r2SCAN run on rhombohedral NiTiF6 [R-3, no. 148] finished: highest vibration at Γ, without the longitudinal shift = 649 cm⁻¹
Boltzmann equation in PET-MAD, on a structure that the potential relaxed and DFT didn't run on hexagonal Li2O2 [P63/mmc, no. 194], temperature: 300 finished: mean lattice thermal conductivity at 300 K by the Boltzmann equation in a learned potential = 7.54 W/(m K), lattice thermal conductivity in its best direction at 300 K by the Boltzmann equation in a learned potential = 8.12 W/(m K), lattice thermal conductivity in its worst direction at 300 K by the Boltzmann equation in a learned potential = 6.38 W/(m K), ratio of the best direction's lattice thermal conductivity to the worst's at 300 K by the Boltzmann equation in a learned potential = 1.27, mean lattice thermal conductivity with one isotope of each element at 300 K by the Boltzmann equation in a learned potential = 7.64 W/(m K), mean width of the phonons, as a share of their frequency, at 300 K by the Boltzmann equation in a learned potential = 3.78 %
r²SCAN+U run on Li11FeW7O28 [Cm] finished: magnetic moment = 0.0 μB per atom
r²SCAN+U run on monoclinic NaCuO2 [C2/m, no. 12] finished: calculated least direct gap = 1.41 eV